{"formula": "an interstitial H2 molecule in amorphous Ga-Zn oxide (Ga:Zn = 2:1)", "case": "Fermi level at the conduction band minimum, against H2 gas", "xc": "r²SCAN", "remark": "a learned potential made the glass; not checked against measurements", "spread (1σ) in formation energy over sites adjacent to voids for H₂ that stays intact at charge 0 [eV]": 0.09}
{"formula": "single water molecule incorporated molecularly or as two hydroxyl groups in amorphous indium gallium zinc oxide (In:Ga:Zn = 3:2:1)", "case": "Fermi level at the conduction band minimum, against water vapour", "xc": "HSE06 (relaxed in HSE06)", "remark": "a learned potential made the glass; not checked against measurements, and a related check on crystals missed; without dispersion", "standard deviation over sites beside voids of the formation energy (charge 0, as two hydroxyls) [eV]": 0.41, "standard deviation over sites beside voids of the formation energy (charge 0, as a whole molecule) [eV]": 0.25}
{"formula": "interstitial O₂ molecule in a-InGaZnO of composition In:Ga:Zn = 1:1:2", "case": "Fermi level at the conduction band minimum, against O2 gas", "xc": "HSE06 (relaxed in HSE06)", "remark": "a learned potential made the glass; not checked against measurements, and a related check on crystals missed; without dispersion", "standard deviation of the defect formation energy over void-adjacent sites (q = 0) [eV]": 0.46, "standard deviation of the defect formation energy over void-adjacent sites (q = -1) [eV]": 0.54, "standard deviation of the defect formation energy over void-adjacent sites (q = -2) [eV]": 0.67}
{"formula": "single water molecule incorporated molecularly or as two hydroxyl groups in amorphous indium gallium zinc oxide (In:Ga:Zn = 3:1:1)", "case": "Fermi level at the conduction band minimum, against water vapour", "xc": "DD-PBE0", "remark": "a learned potential made the glass; not checked against measurements, and a related check on crystals missed; without dispersion", "standard deviation over sites beside voids of the formation energy (charge 0, as two hydroxyls) [eV]": 0.25, "standard deviation over sites beside voids of the formation energy (charge 0, as a whole molecule) [eV]": 0.28}
{"formula": "interstitial O₂ molecule in a-InGaZnO of composition In:Ga:Zn = 5:1:3", "case": "Fermi level at the conduction band minimum, against O2 gas", "xc": "HSE06", "remark": "a learned potential made the glass; not checked against measurements, and a related check on crystals missed; without dispersion", "standard deviation of the defect formation energy over void-adjacent sites (q = 0) [eV]": 0.53, "standard deviation of the defect formation energy over void-adjacent sites (q = -1) [eV]": 0.29, "standard deviation of the defect formation energy over void-adjacent sites (q = -2) [eV]": 0.25}
{"formula": "(N₂)_i in a-InZnO (In:Zn = 2:1)", "case": "Fermi level at the conduction band minimum, against N2 gas", "xc": "r²SCAN", "remark": "a learned potential made the glass; not checked against measurements; without dispersion", "standard deviation of the defect formation energy over void-adjacent sites (q = 0) [eV]": 0.36}
{"formula": "single water molecule incorporated molecularly or as two hydroxyl groups in amorphous indium gallium zinc oxide (In:Ga:Zn = 10:1:1)", "case": "Fermi level at the conduction band minimum, against water vapour", "xc": "HSE06", "remark": "a learned potential made the glass; not checked against measurements, and a related check on crystals missed; without dispersion", "standard deviation over sites beside voids of the formation energy (charge 0, as two hydroxyls) [eV]": 0.19, "standard deviation over sites beside voids of the formation energy (charge 0, as a whole molecule) [eV]": 0.40}
{"formula": "one added water molecule (whole or as two hydroxyls) in amorphous In-Ga oxide (In:Ga = 3:1)", "case": "Fermi level at the conduction band minimum, against water vapour", "xc": "DD-PBE0", "remark": "a learned potential made the glass; not checked against measurements, and a related check on crystals missed; without dispersion", "standard deviation over sites beside voids of the formation energy (charge 0, as two hydroxyls) [eV]": 0.33, "standard deviation over sites beside voids of the formation energy (charge 0, as a whole molecule) [eV]": 0.26}
{"formula": "interstitial H₂ molecule in a-InGaZnO of composition In:Ga:Zn = 2:2:1", "case": "Fermi level at the conduction band minimum, against H2 gas", "xc": "HISS", "remark": "a learned potential made the glass; not checked against measurements", "spread (1σ) in formation energy over sites adjacent to voids for H₂ that stays intact at charge 0 [eV]": 0.13}
{"formula": "an interstitial N2 molecule in amorphous In-Zn oxide (In:Zn = 1:1)", "case": "Fermi level at the conduction band minimum, against N2 gas", "xc": "HSE06", "remark": "a learned potential made the glass; not checked against measurements; without dispersion", "standard deviation of the defect formation energy over void-adjacent sites (q = 0) [eV]": 0.56}
{"formula": "an interstitial H2 molecule in amorphous InGaZnO4", "case": "Fermi level at the conduction band minimum, against H2 gas", "xc": "r²SCAN", "remark": "a learned potential made the glass; not checked against measurements", "spread (1σ) in formation energy over sites adjacent to voids for H₂ that stays intact at charge 0 [eV]": 0.08}
{"formula": "(O₂)_i in a-InZnO (In:Zn = 1:2)", "case": "Fermi level at the conduction band minimum, against O2 gas", "xc": "HSE06", "remark": "a learned potential made the glass; not checked against measurements, and a related check on crystals missed; without dispersion", "standard deviation of the defect formation energy over void-adjacent sites (q = 0) [eV]": 0.31, "standard deviation of the defect formation energy over void-adjacent sites (q = -1) [eV]": 0.30, "standard deviation of the defect formation energy over void-adjacent sites (q = -2) [eV]": 0.28}
{"formula": "(O₂)_i in a-InGaO (In:Ga = 1:1)", "case": "Fermi level at the conduction band minimum, against O2 gas", "xc": "r²SCAN", "remark": "a learned potential made the glass; not checked against measurements, and a related check on crystals missed; without dispersion", "standard deviation of the defect formation energy over void-adjacent sites (q = 0) [eV]": 0.37, "standard deviation of the defect formation energy over void-adjacent sites (q = -1) [eV]": 0.28, "standard deviation of the defect formation energy over void-adjacent sites (q = -2) [eV]": 0.51}
{"formula": "one added water molecule (whole or as two hydroxyls) in amorphous Ga-Zn oxide (Ga:Zn = 1:5)", "case": "Fermi level at the conduction band minimum, against water vapour", "xc": "HISS", "remark": "a learned potential made the glass; not checked against measurements, and a related check on crystals missed; without dispersion", "standard deviation over sites beside voids of the formation energy (charge 0, as two hydroxyls) [eV]": 0.36, "standard deviation over sites beside voids of the formation energy (charge 0, as a whole molecule) [eV]": 0.28}
{"formula": "single water molecule incorporated molecularly or as two hydroxyl groups in amorphous indium gallium zinc oxide (In:Ga:Zn = 4:2:3)", "case": "Fermi level at the conduction band minimum, against water vapour", "xc": "HSE06 (relaxed in HSE06)", "remark": "a learned potential made the glass; not checked against measurements, and a related check on crystals missed; without dispersion", "standard deviation over sites beside voids of the formation energy (charge 0, as two hydroxyls) [eV]": 0.33, "standard deviation over sites beside voids of the formation energy (charge 0, as a whole molecule) [eV]": 0.20}
{"formula": "interstitial O₂ molecule in a-InGaZnO of composition In:Ga:Zn = 1:2:1", "case": "Fermi level at the conduction band minimum, against O2 gas", "xc": "DD-PBE0", "remark": "a learned potential made the glass; not checked against measurements, and a related check on crystals missed; without dispersion", "standard deviation of the defect formation energy over void-adjacent sites (q = 0) [eV]": 0.36, "standard deviation of the defect formation energy over void-adjacent sites (q = -1) [eV]": 0.38, "standard deviation of the defect formation energy over void-adjacent sites (q = -2) [eV]": 0.42}
{"formula": "single O₂ molecule in an interstitial position in amorphous In₂O₃", "case": "Fermi level at the conduction band minimum, against O2 gas", "xc": "HISS", "remark": "a learned potential made the glass; not checked against measurements, and a related check on crystals missed; without dispersion", "standard deviation of the defect formation energy over void-adjacent sites (q = 0) [eV]": 0.24, "standard deviation of the defect formation energy over void-adjacent sites (q = -1) [eV]": 0.52, "standard deviation of the defect formation energy over void-adjacent sites (q = -2) [eV]": 0.62}
{"formula": "one added water molecule (whole or as two hydroxyls) in amorphous In-Zn oxide (In:Zn = 1:3)", "case": "Fermi level at the conduction band minimum, against water vapour", "xc": "HSE06 (relaxed in HSE06)", "remark": "a learned potential made the glass; not checked against measurements, and a related check on crystals missed; without dispersion", "standard deviation over sites beside voids of the formation energy (charge 0, as two hydroxyls) [eV]": 0.27}
{"formula": "interstitial O₂ molecule in a-InGaZnO of composition In:Ga:Zn = 3:1:2", "case": "Fermi level at the conduction band minimum, against O2 gas", "xc": "HISS", "remark": "a learned potential made the glass; not checked against measurements, and a related check on crystals missed; without dispersion", "standard deviation of the defect formation energy over void-adjacent sites (q = 0) [eV]": 0.71, "standard deviation of the defect formation energy over void-adjacent sites (q = -1) [eV]": 0.30, "standard deviation of the defect formation energy over void-adjacent sites (q = -2) [eV]": 0.41}